Calculated properties

| Crystal | Symmetry | System | Theory | Remark | Result |
|---|---|---|---|---|---|
| Na2Tl6TeBr7 | Cm | intermediate pair | DFT-HSE06 | doubtful | theoretical largest spacing between adjacent energy levels near the Fermi level 1.411 eV |
| La2IrPt3Ga4 | C222 | Ga-site Pb (site 2 of 3), 1 in every 12 substituted | DFT (LDA) | - | DOS within ~0.4 eV of E_F 0.555 states/eV per atom |
| ZnFePO5 | P-1 | neutral Fe-on-Zn antisite, 32-atom supercell | HISS | doubtful | theoretical largest spacing between adjacent energy levels near the Fermi level 3.042 eV |
| TiAlN | I-4m2 | - | rMS-RPBEl | doubtful: it includes the strain energy of another functional's geometry | enthalpy of formation -0.67 eV/atom |
| La2Cu2Ga | C2/m | neutral Ga-on-Cu antisite, 35-atom cell, from the pure elements | DFT-r2SCAN | - | formation enthalpy -0.72 eV |
| HfZrS3Se | C2/m | sheet, 5 layers | DFT (LDA) | - | electron band mass 0.36 m₀ |
| CaAg3Ga3 | P21/m | (010) slab, 8.7 Å slab | DFT-HSE06 | doubtful: it includes the strain energy of another functional's geometry | specific surface energy 0.73 J m⁻² |
| CoS2 | Pa-3 | neutral Co vacancy defect, 24-atom simulation cell, Co-rich chemical potentials | SevenNet-l3i5 (machine-learned potential) | - | formation enthalpy 1.20 eV |
| Ba3HfZrO7 | Cmcm | - | DFT-PBEsol | - | electron band mass 0.51 m₀ |
| fcc NpH2 | - | (111) slab, 14.8 Å slab | rVV10 | not the ground state | DOS within ~0.2 eV of E_F 0.921 states/eV per atom; degree of spin polarisation around E_F 68.77 %; highest spin moment of any atom 3.031 μB |
| ZrCuAl | P-6m2 | - | SOGGA | - | DOS within ~0.4 eV of E_F 0.613 states/eV per atom |
| HfPd6Zn5 | Cmmm | (010) surface, 6.0 Å film | r2SCAN+SOC | - | workfunction 4.49 eV |
| CaAl2B2O7 | R-3c | - | DFT-r2SCAN | - | average volume per atom 13.1 Å³/atom |
| Po2Bi2S | R-3m | nanosheet, 2L | HSE06+D3 | - | electron band mass 0.06 m₀ |
| Ru6NiCu2Al5 | P4mm | - | DFT (LDA) | - | DOS within ~0.4 eV of E_F 0.891 states/eV per atom |
| Ba8CuGa2 | C2/m | - | DFT-HSE06 | - | theoretical band gap E_g 0.00 eV |
| BaCu | R-3m | Y substituting for Ba, 1 in 14 | DFT-HSE06 | doubtful: the cell isn't fully relaxed | energy of substitution 0.42 eV |
| BiSb | R3m | - | HSEsol | doubtful: the gap is so narrow that the bands may be crossed or inverted | theoretical band gap E_g 0.03 eV |
| SrPdRuGe2 | I-4m2 | - | r2SCAN-L | - | DOS within ~0.4 eV of E_F 0.408 states/eV per atom |
| Nb6FeSn2 | P31m | Cd substituting for Sn, 1 in 6 | DFT-r2SCAN | - | energy of substitution 1.44 eV |
| Sr2SeBr2 | - | Br-site Te in a sheet, 1 in every 14 substituted | HSE03 | - | ionization potential (IP) 6.68 eV |
| CsKO | C2/m | (001) slab, 20.3 Å slab | HISS+SOC | - | ionization potential (IP) 2.66 eV |
| Pt8Te | I4/mmm | (001) slab, 4.0 Å slab | mBEEF | doubtful | DOS within ~0.2 eV of E_F 1.266 states/eV per atom |
| Mg4ZrTiO8 | P-1 | - | DFT-HSE06 | doubtful: it includes the strain energy of another functional's geometry | ΔH_mix relative to Mg2ZrO4 (C2/m) and Mg2TiO4 (C2/m) 9.015 meV/atom |